DFT results

Tm2O2Se in P-3m1, temperature: 300, carriers: holes, doping: 19 by AMSET in r²SCAN with spin-orbit coupling -> Seebeck coefficient with 10¹⁹ holes per cm³ at 300 K by AMSET 257 μV/K
trigonal CaSiAsBr<sub>3</sub> in P3m1, #156, temperature: 300, carriers: holes, doping: 19 by AMSET in r²SCAN with spin-orbit coupling -> Seebeck coefficient with 10¹⁹ holes per cm³ at 300 K by AMSET 285 μV/K
double perovskite Ba<sub>2</sub>ZnMoO<sub>6</sub>, temperature: 300, carriers: holes, doping: 19 by AMSET in r²SCAN with spin-orbit coupling -> Seebeck coefficient with 10¹⁹ holes per cm³ at 300 K by AMSET 503 μV/K
rhombohedral lead scandium antimonate (Pb<sub>2</sub>ScSbO<sub>6</sub>) in R3, #146, temperature: 300, carriers: holes, doping: 19 by AMSET in r²SCAN with spin-orbit coupling -> Seebeck coefficient with 10¹⁹ holes per cm³ at 300 K by AMSET 362 μV/K
tetragonal MgBeGeSe<sub>4</sub> in I-4, #82, temperature: 300, carriers: holes, doping: 19 by AMSET in r²SCAN with spin-orbit coupling -> Seebeck coefficient with 10¹⁹ holes per cm³ at 300 K by AMSET 258 μV/K
LuSI in Pmmn, temperature: 300, carriers: holes, doping: 19 by AMSET in r²SCAN with spin-orbit coupling -> Seebeck coefficient with 10¹⁹ holes per cm³ at 300 K by AMSET 239 μV/K
trigonal Pb<sub>3</sub>Zr<sub>2</sub>TiO<sub>9</sub> in P3m1, #156 by AMSET (r²SCAN's bands fitted to HSE06's, with spin-orbit coupling) -> Seebeck coefficient with 10¹⁹ holes per cm³ at 300 K by AMSET 326 μV/K, rate at which polar phonons scatter holes in the pure crystal at 300 K 73.5 per ps, share of polar phonons in the pure crystal's scattering of holes at 300 K 61 %
hexagonal Li<sub>6</sub>BeO<sub>4</sub> in P6<sub>3</sub>mc, #186, temperature: 300, bands: hse06, carriers: holes, doping: 19 by AMSET (r²SCAN's bands fitted to HSE06's, with spin-orbit coupling) -> Seebeck coefficient with 10¹⁹ holes per cm³ at 300 K by AMSET 545 μV/K, peak power factor with holes at 300 K by AMSET 31.4 μW/(cm K²), peak figure of merit with holes at 300 K for an assumed lattice 0.63
BeICl in P42/nmc, temperature: 300, bands: hse06, carriers: holes, doping: 19 by AMSET (r²SCAN's bands fitted to HSE06's, with spin-orbit coupling) -> Seebeck coefficient with 10¹⁹ holes per cm³ at 300 K by AMSET 436 μV/K
tetragonal KNbN<sub>2</sub> in I-42d, #122, temperature: 300, bands: hse06, carriers: holes, doping: 19 by AMSET (r²SCAN's bands fitted to HSE06's, with spin-orbit coupling) -> Seebeck coefficient with 10¹⁹ holes per cm³ at 300 K by AMSET 341 μV/K
hexagonal LaHI<sub>2</sub> in P6<sub>3</sub>/mmc, #194, temperature: 300, carriers: holes, doping: 19 by AMSET in r²SCAN with spin-orbit coupling -> Seebeck coefficient with 10¹⁹ holes per cm³ at 300 K by AMSET 437 μV/K
tetragonal AgI in P4/nmm by AMSET (r²SCAN's bands fitted to HSE06's, with spin-orbit coupling) -> Seebeck coefficient with 10¹⁹ holes per cm³ at 300 K by AMSET 192 μV/K, conductivity with 10¹⁹ holes per cm³ at 300 K by AMSET 89 S/cm, rate at which polar phonons scatter holes in the pure crystal at 300 K 144.9 per ps, share of polar phonons in the pure crystal's scattering of holes at 300 K 94 %
orthorhombic ZnBe<sub>2</sub>S<sub>3</sub> in Imm2, #44, temperature: 300, bands: hse06, carriers: holes, doping: 19 by AMSET (r²SCAN's bands fitted to HSE06's, with spin-orbit coupling) -> Seebeck coefficient with 10¹⁹ holes per cm³ at 300 K by AMSET 282 μV/K, peak power factor with holes at 300 K by AMSET 8.6 μW/(cm K²), peak figure of merit with holes at 300 K for an assumed lattice 0.22